non-crystalline In-Ga oxide of metal composition In:Ga = 3:1, In atom (bonded to 5 O; to 6 O without the defect; 3.60 Å from the defect) at interstitial H (charge -1; as a hydroxyl; nearest metals In at 2.5 Å, In at 2.5 Å, In at 2.8 Å, In at 3.0 Å and In at 3.3 Å)
functional: r2SCAN meta-GGA
remark: not checked against measurements; a learned potential made the glass; it may ionize in a larger cell; metals trap two of the electrons, and in HSE06 such forms are almost never as stable as charge +1; includes a lasting rearrangement of the glass; without the cell's charged background, about 0.2 eV higher per unit of positive charge; with the core hole its sign may differ
initial-state indium 1s core-electron binding energy minus its mean value in the film without defects: 0.22 eV
In 1s binding energy shift without final-state effects, relative to the same atom in the absence of the defect: 0.16 eV

a-In–Ga–Zn–O with cation ratio In:Ga:Zn = 3:2:1, In atom (bonded to 6 O; 3.64 Å from the defect) at an O vacancy (charge 0; the missing O was bonded to 3 In and 1 Ga; nearest metals Ga at 1.6 Å, In at 2.0 Å, In at 2.6 Å, In at 2.6 Å and In at 3.6 Å)
functional: r2SCAN meta-GGA
remark: not checked against measurements; a learned potential made the glass; with the core hole its sign may differ
initial-state indium 1s core-electron binding energy minus its mean value in the film without defects: 0.07 eV
In 1s binding energy shift without final-state effects, relative to the same atom in the absence of the defect: 0.01 eV